Crystal & System & Method & Remark & ⁶⁷Zn quadrupole coupling C_Q (eQV_zz/h) [MHz] & Quadrupole asymmetry parameter η \\
\hline
amorphous InGaZnO4 & Zn atom (bonded to 5 O; 2.72 Å from the defect) at interstitial H (charge +1; as a hydroxyl; nearest metals Zn at 2.2 Å, Ga at 2.3 Å, In at 2.4 Å, In at 2.6 Å and Zn at 2.7 Å) & r2SCAN meta-GGA & such values missed their lab check; a learned potential made the glass & -3.7 & 0.38 \\